Calculated properties

1. MgMn6Al2GaAs3 [P-6m2, hexagonal]: LAK magnetization M 1.1 μB per atom
2. zinc-blende Si0.5Ge0.5, (110) surface plane, 4.0 Å thick hydrogen-passivated film: LDA (remark: doubtful: it includes the strain energy of another functional's geometry) γ (relative to bulk and molecular H2) 0.180 J/m²
3. Fe-Co-Ti compound FeCoTi2 [Fm-3m, cubic]: r2SCAN (remark: doubtful) magnetization M 0.2 μB per atom
4. W3PdGe2Si3 [Fmm2, orthorhombic]: PET-MAD-S 1.6 (machine-learned potential) K0 200 GPa
5. HfGeZrTiO8 [C2, monoclinic], neutral Cu interstitial defect (Cu_i), 24-atom supercell, elemental reference states: LAK (remark: doubtful: it includes the strain energy of another functional's geometry) energy of formation 5.2 eV
6. Al3NO3 [R-3m, rhombohedral], neutral N self-interstitial (N_i), supercell of 28 atoms: revPBE+D3 cell spin magnetic moment 1 μ_B, maximum local spin moment 0.626 μ_B
7. Ag-Al compound AgAl3 [C2/m, monoclinic], (100) surface plane, 14.3 Å thin film: PBE+D3(BJ) (remark: doubtful: the k-mesh, or the interpolation on it, may be too coarse) N(E) within ~0.2 eV of EF 0.406 states/eV per atom
8. galena (PbS) [Fm-3m], (001) surface, 5.9 Å film: HSE06@PBE ionization potential 4.9 eV [expt.: PbS (Fm-3m): ionisation energy = 5 eV (photoemission threshold)]
9. body-centered tetragonal zinc oxide, (110) surface plane, 13.7 Å thin film: HSE06@PBE theoretical Eg (direct) 2.709 eV [expt.: bulk ZnO (wurtzite, P63mc): band gap = 3.37 eV]
10. NbSi6C7 [R3m]: rev-vdW-DF2 N(E) within ~0.4 eV of EF 0.174 states/eV per atom
11. Mg4PBr5 [P-62m, hexagonal]: CHGNet 0.3.0 (machine-learned potential) mean atomic volume 29 Å^3/atom
12. PbSnSeTe [R3m], (11-20) surface, 4.5 Å film: HSE06@PBE ionization potential 5.0 eV
13. hafnium niobium carbide HfNbC2 [Pmmn, orthorhombic], neutral vacant Hf site (VHf), 32-atom supercell, elemental reference states: PBE energy of formation 6.6 eV
14. ReO3-type aluminium fluoride: PBEsol lattice parameter a 3.614 Å
15. Ru-Fe compound RuFe2 [Fmmm, orthorhombic], (001) surface plane, 6.2 Å thin film: PBE mean distance to the closest neighbouring atom 2.540 Å, slab thickness d between the centres of the outermost atoms 4.195 Å, closest atom–atom distance 2.540 Å
16. silver gallium aluminum selenide Ag2GaAlSe4 [I-4, tetragonal], neutral vacant Ag site (VAg) (site 2 of 2), supercell of 32 atoms: PBEsol average nearest-neighbor outward relaxation at the defect site -0.196 Å, max. displacement of host atoms 0.218 Å
17. Ir3Ge7-type molybdenum antimonide: r2SCAN lattice parameter a 9.620 Å [expt.: a = 9.591 Å (Ir3Ge7 type)]
18. vanadium(III) bromide, two-dimensional structure: PBEsol magnetization M 0.5 μB per atom
19. fcc calcium, (110) surface plane, 9.6 Å thin film: PET-OMat-S (machine-learned potential) E_surf 0.5 J/m²
20. thallium gallium telluride [I4/mcm, tetragonal], (100) surface plane, 8.4 Å thin film: r2SCAN electron affinity (EA) 4.5 eV
21. monoclinic tungsten diphosphide, (100) surface plane, 3.7 Å thin film: PW91 work function 4.6 eV
22. ordered InSe0.5S0.5 [R3m, rhombohedral], two-dimensional structure, thickness of 4 layers: r2SCAN theoretical Eg (direct) 1.206 eV
23. titanium palladium silicide TiPdSi [F-43m, cubic], (110) surface plane, 10.3 Å thin film: PBE electron affinity (EA) 4.0 eV
24. Ge5Si [P6_3mc, hexagonal], neutral vacant Ge site (VGe) (site 5 of 5), supercell of 48 atoms: PBE average nearest-neighbor outward relaxation at the defect site -0.313 Å, max. displacement of host atoms 0.347 Å
25. Ti-W compound Ti3W [Fm-3m, cubic]: PBEsol density ρ 8.554 g cm⁻³, mean distance to the closest neighbouring atom 2.743 Å, lattice parameter a 6.335 Å, average nearest-neighbor distance around W (CN = 8) 2.743 Å, average nearest-neighbor distance around Ti (CN = 8) 2.743 Å
26. ordered PtGe0.5Si0.5 [Pmc2_1, orthorhombic]: r2SCAN lattice parameter a 3.660 Å, lattice constant b 6.062 Å, lattice parameter c 5.693 Å
27. Ru-Fe-Pb compound Ru2FePb [Fm-3m, cubic], (110) surface plane, 4.4 Å thin film: PBE (remark: doubtful: it includes the strain energy of another functional's geometry) E_surf 1.0 J/m²
28. pyrite-type TiO2 [Pa-3]: PBE E_form -2.8 eV/atom [expt.: TiO2 (phase not stated): formation enthalpy = -945.4 kJ/mol]
29. SnCSi6 [Pm, monoclinic]: r2SCAN mean atomic volume 19 Å^3/atom
30. ordered Ga0.5Al0.5N [P3m1, trigonal], (11-20) surface plane, 6.3 Å thin film: LDA ionization potential 6.1 eV
31. 2H-MoS2 [P63/mmc], W substituting for Mo, under +0.75% of biaxial strain in the (0001) plane, 1 in 8: PBE (remark: doubtful: it includes the strain energy of another functional's geometry) ΔE_sub 0.1 eV
32. 3C-silicon carbide, Si-site In (InSi), 1 of 16 replaced: r2SCAN (remark: doubtful) cell spin magnetic moment 0.341 μ_B, maximum local spin moment 0.028 μ_B